the gas-phase ion-pair formation e⁻ + [ZnBr2]2 → ZnBr2⁺ + ZnBr2⁻ + e⁻ by PBE0-D3(BJ)//ωB97X-D3(BJ) (remark: not checked against measurements) -> thermochemical threshold energy at 0 K 10.19 eV
appearance of O⁺ from gaseous CrOCl4 under electron impact (co-products: CrCl4 + 2 e⁻) by ωB97M-V//ωB97X-D3(BJ) (remark: not checked against measurements; spin-contaminated) -> thermochemical threshold energy at 0 K 15.61 eV
dissociative ionization of gas-phase InF2Cl by electron impact to give InFCl⁺ + F + 2e⁻ by ωB97M-V//ωB97X-D3(BJ) (remark: not checked against measurements) -> thermochemical threshold energy at 0 K 12.92 eV
the gas-phase ion-pair formation e⁻ + AlH3(NH3) → AlH2(NH3)⁺ + H⁻ + e⁻ by CCSD(T)//ωB97X-D3(BJ) (remark: not checked against measurements) -> thermochemical threshold energy at 0 K 8.53 eV
gas-phase dissociative ionization e⁻ + C6H5Br → C6H4Br (SMILES Brc1[c]cccc1) + H⁺ + 2 e⁻, parent molecule: bromobenzene by r²SCAN-D4//ωB97X-D3(BJ) -> thermochemical threshold energy at 0 K 18.22 eV
gas-phase dissociative ionization e⁻ + IrCp(thf) → Ir(thf)⁺ (rearranged) + Cp + 2 e⁻, thf: tetrahydrofuran by PBE0-D3(BJ)//ωB97X-D3(BJ) (remark: not checked against measurements; a ground state's spin is unsure) -> thermochemical threshold energy at 0 K 8.64 eV
ion-pair production in the gas phase (e + SiH2BrI → SiH2I⁺ + Br⁻ + e) by CCSD(T)//ωB97X-D3(BJ) (remark: not checked against measurements) -> thermochemical threshold energy at 0 K 8.17 eV
gas-phase dissociative electron attachment e⁻ + HfCl3(acac) → HfCl2(acac)⁻ + Cl, acac: acetylacetonato by ωB97M-V//ωB97X-D3(BJ) (remark: not checked against measurements; a ground state's spin is unsure) -> thermochemical threshold energy at 0 K 3.64 eV
appearance of Cl⁺ from gaseous CH2ClCH2Cl under electron impact (co-products: CH2ClCH2 + 2 e⁻), parent molecule: 1,2-dichloroethane by r²SCAN-D4//ωB97X-D3(BJ) -> thermochemical threshold energy at 0 K 16.39 eV
gas-phase dissociative electron attachment e⁻ + ZnEt(NHMe) → ZnEt⁻ + NHMe by r²SCAN-D4//ωB97X-D3(BJ) (remark: not checked against measurements) -> thermochemical threshold energy at 0 K 2.28 eV
IrCl(CO)⁻ + CO⁺ ion-pair channel of gas-phase IrCl(CO)2 under electron impact by PBE0-D3(BJ)//ωB97X-D3(BJ) (remark: not checked against measurements) -> thermochemical threshold energy at 0 K 13.50 eV
the gas-phase dissociative electron attachment e⁻ + SrMe2 → SrMe⁻ + CH3 by CCSD(T)//ωB97X-D3(BJ) (remark: not checked against measurements) -> thermochemical threshold energy at 0 K 0.98 eV
the gas-phase dissociative electron attachment e⁻ + GeO(OH)2 → Ge(OH)2 + O⁻ by r²SCAN-D4//ωB97X-D3(BJ) (remark: not checked against measurements) -> thermochemical threshold energy at 0 K 2.11 eV
dissociative ionization of gas-phase ReF6 by electron impact to give ReF5⁺ + F + 2e⁻ by r²SCAN-D4//ωB97X-D3(BJ) (remark: not checked against measurements) -> thermochemical threshold energy at 0 K 14.33 eV
gas-phase dissociative electron attachment e⁻ + Ni(MeCp)H → Ni(MeCp)⁻ + H by r²SCAN-D4//ωB97X-D3(BJ) (remark: not checked against measurements; a ground state's spin is unsure) -> thermochemical threshold energy at 0 K 2.30 eV
the gas-phase ion-pair formation e⁻ + SnH2Et → SnHEt⁺ + H⁻ + e⁻ by B2GP-PLYP-D3(BJ)//ωB97X-D3(BJ) (remark: not checked against measurements) -> thermochemical threshold energy at 0 K 9.25 eV